Simulation summary

## Ti5GaTe2 in I4/mcm, No. 140
r²SCAN results
E_f: -0.60 eV per atom

## ScZr2Ru in P4mm, No. 99
r²SCAN results
E_f: -0.34 eV per atom

## CeSb2 in Cmce, No. 64
r2SCAN+rVV10 results
E_f: -0.95 eV per atom

## Mn2Pd5Sn in Pbam, No. 55
r²SCAN results
E_f: -0.52 eV per atom

## Sc4RhPdGa2 in R-3m, No. 166
r²SCAN results
E_f: -0.80 eV per atom

## Ti3Ir2Pt in P4/mmm, No. 123
r²SCAN results
E_f: -0.95 eV per atom

## RhCu6 in R-3m
r²SCAN results
E_f: 0.04 eV per atom

## Zr2IrZn in Amm2, No. 38
r²SCAN results
E_f: -0.63 eV per atom

## MgTi4Ni5 in P4/mmm
r²SCAN results
E_f: -0.32 eV per atom

## Cm3AsS5Cl2 in Cc, No. 9
r²SCAN results
E_f: -1.88 eV per atom

## TiPd4Zn3 in Pmma, No. 51
r²SCAN results
E_f: -0.59 eV per atom

## Bi2Se2S in Immm, No. 71
r2SCAN+rVV10 results
E_f: -0.37 eV per atom

## MgRuGa in Amm2, No. 38
r²SCAN results
E_f: -0.26 eV per atom

## Cu5Ge in C2/m, No. 12
r²SCAN results
E_f: 0.02 eV per atom

## SrTl3 in Pm-3m, No. 221
r²SCAN results
E_f: -0.31 eV per atom

## Nb2RuAu in P4/mmm, No. 123
r²SCAN results
E_f: -0.20 eV per atom